{"formula": "a-Ta10.8Ti8.7Nb8.4Te2.1O69.9", "xc": "r2SCAN+rVV10", "remark": "a learned potential made the glass", "density [g/cm³]": 5.392, "Young's modulus [GPa]": 77.432, "mean coordination of the cations": 5.484, "mean bond length [Å]": 1.953, "formation energy [eV/atom]": -2.908}
{"formula": "ZrCoFe metallic glass (atomic ratio Zr:Co:Fe = 66.7:16.6:16.6)", "xc": "r2SCAN", "remark": "a learned potential made the glass", "harmonic heat capacity (100 K) [J/(g K)]": 0.221, "harmonic heat capacity (150 K) [J/(g K)]": 0.265, "harmonic heat capacity (200 K) [J/(g K)]": 0.283, "harmonic heat capacity (250 K) [J/(g K)]": 0.293, "harmonic heat capacity (300 K) [J/(g K)]": 0.298, "harmonic heat capacity (400 K) [J/(g K)]": 0.304}
{"formula": "a-Si25.7Zn11.5O62.8", "xc": "r2SCAN+rVV10", "remark": "a learned potential made the glass; this method failed its lab check; its conductivities tend to be low", "Allen-Feldman thermal conductivity at 300 K [W/(m K)]": 0.719, "thermal diffusivity at 300 K [mm²/s]": 0.381}
{"formula": "a-Al23.2Zn14.7Si4.2O57.9", "xc": "r2SCAN with HSE06's shift", "remark": "a learned potential made the glass", "computed Tauc gap [eV]": 4.083, "refractive index at 633 nm": 1.728}
{"formula": "a-SnGeTe (atomic ratio Sn:Ge:Te = 12:50:38)", "xc": "r2SCAN+rVV10", "remark": "a learned potential made the glass; this method failed its lab check; its conductivities tend to be low", "Allen-Feldman thermal conductivity at 300 K [W/(m K)]": 0.183, "thermal diffusivity at 300 K [mm²/s]": 0.134}
{"formula": "a-Al2HfO5", "case": "Ti at the Hf position (TiHf), arithmetic mean over sites", "xc": "HSE06", "remark": "this method missed its lab check; a learned potential made the glass; only 3 of 6 sites gave a value; often inside a band", "vertical level above valence band (charge -1 to -2) [eV]": 6.36, "vertical level below conduction band (charge -1 to -2) [eV]": -0.49}
{"formula": "a-AsTeS (atomic ratio As:Te:S = 7:20:73)", "xc": "r2SCAN+rVV10", "remark": "a learned potential made the glass; this method failed its lab check; its conductivities tend to be low", "Allen-Feldman thermal conductivity (600 K) [W/(m K)]": 0.151}
{"formula": "a-GeAsSe (atomic ratio Ge:As:Se = 18:40:42)", "xc": "r2SCAN+rVV10", "remark": "a learned potential made the glass", "density [g/cm³]": 4.49}